Calculated properties

When an O atom (bonded to 2 In and 2 Zn; 2.61 Å from the defect) at interstitial H (charge -1; as a hydroxyl; nearest metals Zn at 2.3 Å, In at 2.5 Å, Zn at 2.5 Å, In at 2.7 Å and In at 3.0 Å) in amorphous In-Ga-Zn-O (In:Ga:Zn = 3:1:1) is calculated with LAK on r2SCAN geometries (remark: such values missed their lab check; a learned potential made the glass; metals trap two of the electrons, and in HSE06 such forms are almost never as stable as charge +1), the ¹⁷O quadrupolar coupling constant C_Q is 2.73 MHz.

When the iron interstitial (Fe$_\text{i}$) in gallium nitride (charge +1, 3 unpaired electrons) is calculated with HSE06 (partly with r2SCAN force constants) + T-matrix (remark: not checked against measurements; the defect's scattering is probably a little low; a charged defect's resonance can depend on the cell's size; leaves out scattering by the defect's spin or reorientation), the lowest phonon resonance frequency (sharp or broad resonance) in the scattering phase shifts is 3.7 THz.

We ran PBE0-D3(BJ) on r2SCAN+rVV10 geometries on the reaction W-O + H2O → W-OH + H-O of one molecule with one W-O bond in amorphous WO3 (at one 1.94 Å bond picked as typical, with the attacked W bonded to 6 O, and the leaving O to 2 W at an angle of 121° to the bond) (remark: barely checked against measurements; a learned potential made the glass; other bonds change too; its cells are open ones, with large voids; probably about 0.2 eV too low, to judge by coupled cluster on molecules; the search is unsure in glasses with a metal; the highest of 2 saddles; includes the molecule's move from another atom, where it may react more easily; a higher saddle may lie on the way) and found that its reaction barrier measured from the molecule's most stable state beside the bond is 1.37 eV.

We ran PBEsol on HSE06 geometries on the titanium–sulfur complex (TiHf–SO) in monoclinic hafnium oxide in P2$_{1}$/c (charge -2, spin 1, on the O site with 3 Hf at a mean 2.08 Å, about C1 symmetry, nucleus: O with 3 Hf at 2.10 to 2.15 Å and 1 Ti at 2.22 Å, 2.22 Å from the atom with the most spin) (remark: the sign means little, as η is near 1) and found that its ¹⁷O nuclear quadrupole coupling e²Qq/h is 0.15 MHz.

When a C atom (bonded to O and 2 C, and to O of the surface) of intact adsorbed acetylacetone (enol) on (0001) face of wurtzite-structure ZnO after hydroxylation, carrying 5.6 OH bridges per nm² (coverage 0.92 per nm²) is calculated with HSE06 ΔSCF on r2SCAN+rVV10 geometries (remark: not checked against measurements; the slab has an unscreened polarization field; at best metastable, as a reacted form is lower; a bond of the surface opens), the C 1s photoelectron peak shift on the binding-energy scale, measured from C bonded to O and 2 C in Hacac vapour with heavy neighbours 1.31, 1.38 and 1.49 Å away is -1.87 eV.

We ran rev-vdW-DF2 on the band of the C-C stretch of CH bonded to two C and Ru (mixed with the bend of CH bonded to two C and Ru; skeletal bend at Ru bonded to two C and 9 Ru; the 4th highest in wavenumber of 4 such; one mode per cell) at the reacting site after the step RuCp2 → Ru(C5H5)* + C5H5* on Ru(0001) with a (2×2) O adlayer at quarter-monolayer coverage in hcp hollows (1.0 nm² cell) (remark: not checked against measurements; another conformer than in r2SCAN+rVV10; the product may have lower forms) and found that its IR intensity per cell with the field normal to the surface is 0.2 km/mol.

We ran r2SCAN+rVV10 on a free-standing ZrO$_{2}$ slab (parent phase: polar orthorhombic Pca21, orientation: (010), cation layers: 6) (polar axis c, with 2 HF taken up on each face per 27 Å² cell) (remark: not checked against measurements; sensitive to the arrangement of H; the k-mesh can miss a band edge) and found that its E$_{vac}$ − E$_{VBM}$ averaged over both surfaces is 7.96 eV and its mean electron affinity of the two faces is 3.46 eV.

We ran r2SCAN+rVV10//rev-vdW-DF2 on H$_{2}$O$_{2}$ on MeCp-covered Ir(111) (MeCp coverage 1.9 nm⁻²) (1.61 nm² cell) (remark: the same calculation in rev-vdW-DF2 missed its lab check on clean surfaces) and found that its energy of adsorption (negative = exothermic) is -0.84 eV.

We ran B3LYP-D4/C-PCM on the aqueous cleavage of the Si-N bond of Si(OH)3-NH2 (a cluster model of silicon nitride) by HF (6 further explicit waters, etchant at 1 mol/L, associative path) (remark: this method missed its lab check; ωB97M-V's Si-N barriers are far below those from measured etch rates) and found that its Gibbs free energy increase at 25 °C between the two points that define the ωB97M-V barrier is 39.8 kJ/mol.

When a single Rh adatom on Ag(100) is calculated with r2SCAN+rVV10, the nearest-neighbor Ag distance at the lowest-energy site is 2.62 Å, the height above the topmost atom of the clean surface at the most stable adsorption site is 1.51 Å, the net atomic charge from Bader analysis at the most stable site is -0.15 e and the absolute Hirshfeld spin moment of the adatom at its most stable site is 0.80 μB.

When one impact of a neutral 5 eV Cl atom on dimerized Si(100) (2×1) with a single Br chemisorbed on every dimer atom (incident along the normal, on a line that passes 0.93 Å from Br 2.1 Å above the top and 0.70 Å from Si at the top, slab at 0 K, depths below the host's highest atom, negative above it) is calculated with r2SCAN molecular dynamics (remark: one trajectory, not a mean), the projectile KE after 75.3 fs is 2.13 eV, the projectile KE after 93.8 fs is 2.11 eV, the projectile KE after 133.1 fs is 1.76 eV, the projectile KE after 174.6 fs is 1.74 eV, the projectile KE after 195.1 fs is 1.69 eV and the projectile KE after 237 fs is 1.66 eV.

We ran HSE06 hybrid DFT on a silver atom occupying a titanium lattice site (AgTi) in rutile titanium dioxide (charge -2, spin 1/2, about C2h symmetry, nucleus: O with 2 Ti at 1.85 Å and 1 Ag at 2.12 Å, 2.12 Å from the atom with the most spin, mean of 2 alike) and found that its l = 1 component of the spin population in the atom's PAW sphere is 0.037 electrons.